Task: estimate the optPBE-vdW result for CdZn3Se3Te (space group P3m1, No. 156).
Answer: formation energy -0.58 eV per atom

Task: estimate the hybrid DFT (HSE06) result for K3Lu3Se2S4 (space group C2/m, No. 12).
Answer: density 4.870 g/cm³, mean distance to the nearest neighbour 2.855 Å, lattice constant a 6.913 Å, lattice constant b 11.99 Å, lattice constant c 7.639 Å and β of the conventional cell 90.17 °

Q: What does EAM (force field) give for Pd2Ag2Al (space group I4/mmm, No. 139) (+1.5% shear deformation between [100] and [001]) (remark: doubtful: it relaxed to a cell whose proportions differ from the given one's by over 8%; without LO-TO splitting)?
A: The highest zone-center phonon frequency is 284 cm⁻¹.

Task: estimate the vdW-DF-cx result for Sr2WCO6 (space group P-1, No. 2) (remark: doubtful: it includes the strain energy of another functional's geometry).
Answer: formation energy -1.82 eV per atom